{"compound": "SiO2 on the polar faces of 4H-SiC", "system": "Si atom (bonded to 3 O at 1.64 to 1.66 Å and 1 Si at 2.49 Å; 1.3 Å from the defect's centre; 4.6 Å into the amorphous SiO2 from the interface at the C face (000-1) of 4H-SiC) at an O vacancy (charge 0; 4.3 Å into the amorphous SiO2 from the interface at the C face (000-1) of 4H-SiC) in a stack", "method": "PBEsol ΔSCF on HSE06 geometries", "remark": "atoms' shifts narrowly missed their lab check; one small model of the interface; the frozen core made Si's shifts 12% too large in test molecules; includes this model's interface dipole", "Si 2p binding energy shift with respect to the average in the interior of defect-free 4H-SiC [eV]": 1.71, "initial-state contribution to the Si 2p core-level shift relative to the mean line position inside defect-free 4H-SiC [eV]": 0.72, "Si 2p CLS, final-state part (ref. mean line inside defect-free 4H-SiC) [eV]": 0.99}
{"compound": "SiO2 on Si(001)", "system": "Si atom (bonded to 1 H at 1.45 Å, 1 O at 1.66 Å and 2 Si at 2.34 to 2.36 Å; bonded to the added H; 0.7 Å into the Si from the interface) at a regular Si-Si bond with added 2 H (charge 0; 1.2 Å into the amorphous SiO2 from the interface) in a stack", "method": "HSE06 ΔSCF", "remark": "atoms' shifts narrowly missed their lab check; one small model of the interface; the frozen core made Si's shifts 12% too large in test molecules", "Si 2p binding energy minus its mean over interior atoms of the silicon without the defect [eV]": 0.94}
{"compound": "a-HfO2/a-SiO2 stack", "system": "Si atom (bonded to 1 H at 1.45 Å and 3 O at 1.63 to 1.64 Å; bonded to the added H; 0.2 Å into the amorphous SiO2 from the interface) at interstitial H (charge -1; 0.4 Å into the amorphous SiO2 from the interface) in a stack", "method": "r2SCAN ΔSCF on HSE06 geometries", "remark": "atoms' shifts narrowly missed their lab check; one small model of the interface; includes a wider rearrangement of the stack; the frozen core made Si's shifts 12% too large in test molecules", "E_B(Si 2p, with defect) − E_B(Si 2p, same atom without defect) [eV]": -0.92}